DFT results

When Pb₂CdO₂Cl₂ (C2/m, #12) is calculated with HSE06, the calculated band-gap energy is 3.4 eV.

We ran PBEsol on the (110) surface of η-Mn3N2 (I4/mmm) (4.0 Å film) (remark: not the ground state) and found that its calculated band-gap energy is 0.0 eV.